DFT results

B2GP-PLYP-D3(BJ)//ωB97X-D3(BJ) run on gas-phase ion-pair formation e⁻ + ZnCl2(NCMe) → ZnCl(NCMe)⁺ + Cl⁻ + e⁻, NCMe: acetonitrile (remark: not checked against measurements) finished: thermochemical threshold at 0 K = 6.82 eV